Simulation summary

diamond cubic Si (Fd-3m), As_Si–Cl_i complex, M_tot = 0 μ_B at q = +2, M_tot = 1 μ_B at q = +1 by HISS (remark: one charge is never the lowest (negative U); the pair isn't bound at some charges; this method missed its lab check) => ε(+/2+) − Ev 0.84 eV, Ec − ε(+/2+) 0.58 eV
α-quartz SiO2 (P3221), Al_Si–As_Si complex, M_tot = 1 μ_B at q = -1, M_tot = 0 μ_B at q = -2 by DD-r²SCAN (remark: one charge is never the lowest (negative U); the pair isn't bound at some charges) => ε(2-/-) − Ev 7.30 eV, Ec − ε(2-/-) 3.28 eV
Al2SbAs (P-4m2), Ba on Al's site, an ordered alloy by G₀W₀@r²SCAN + r²SCAN+rVV10 relaxation energies (remark: spin-orbit coupling matters here, and is left out; a doubtful quasiparticle; not converged with the cell's size; not checked against measurements) => acceptor ionization energy (-/0) 0.70 eV
4H-SiC, O_C–Sc_Si complex, minimum-energy configuration at every charge state by DFT-HSE06 (remark: not checked against measurements) => acceptor ionization energy (-/0) 2.59 eV, pressure coefficient of the energy separation from the VBM up to the (0/-1) level 8 meV/GPa, d[EC − ε(0/-1)]/dP -6 meV/GPa
ordered Mg0.75Cd0.25Te (P-43m), Rh_Mg defect, ordered phase of the alloy by DD-RSH-CAM (remark: spin-orbit coupling matters here, and is left out; less sure for a partly filled d or f shell) => ε(0/+) − Ev 0.28 eV, donor ionization energy (0/+) 3.07 eV, acceptor ionization energy (-/0) 2.00 eV, Ec − ε(-/0) 1.36 eV
zincblende CdS, Rh_Cd defect by DFT-HSE06 (remark: less sure for a partly filled d or f shell; a charge may not be stable) => ε(+/2+) − Ev 0.10 eV, Ec − ε(+/2+) 2.00 eV
Pt adatom on freestanding monolayer 1T-HfSe2 by r²SCAN+rVV10 + spin-orbit coupling (remark: depends on the cell's size; such values missed their lab check) => ε(+/2+) − Ev -0.42 eV, Ec − ε(+/2+) 1.20 eV, (+2/+1) charge transition level relative to the vacuum level -6.13 eV, ε(0/+) − Ev -0.61 eV, donor ionization energy (0/+) 1.39 eV, (+1/0) charge transition level relative to the vacuum level -6.33 eV
substitutional defect Zr_W in an unsupported 2H-WTe2 sheet one monolayer thick by dielectric-dependent range-separated hybrid r²SCAN (remark: a charge is only barely stable; such values missed their lab check) => ε(0/+) − Ev 0.12 eV, donor ionization energy (0/+) 1.78 eV, (+1/0) charge transition level relative to the vacuum level -5.08 eV
an extra Ir atom in porous organosilicate glass (SiCOH) with two methyl groups to three Si, mean over cells' lowest sites by PBEsol on r²SCAN geometries (remark: not checked against measurements; the glass is a bond-switching model) => ε(0/+) − Ev 2.71 eV, acceptor ionization energy (-/0) 3.51 eV
tellurantimony (Sb2Te3), Ba_Sb defect by HSE06 + a hydrogenic model with r²SCAN's band mass (remark: an unsure finite-size correction; spin-orbit coupling matters here, and is left out; this method missed its lab check) => acceptor ionization energy (-/0) 0.00 eV, Ec − ε(-/0) 0.47 eV
rocksalt PbSe, Bi_Pb defect by r²SCAN+rVV10 with HSE06 band edges + a hydrogenic model with r²SCAN's band mass (remark: spin-orbit coupling matters here, and is left out; this method missed its lab check) => ε(0/+) − Ev 0.72 eV, donor ionization energy (0/+) 0.00 eV
CdI2-type HfS2, Mn_Hf defect by DFT-HSE06 (remark: may be too deep; less sure for a partly filled d or f shell; this method missed its lab check) => acceptor ionization energy (-/0) 0.78 eV, Ec − ε(-/0) 1.08 eV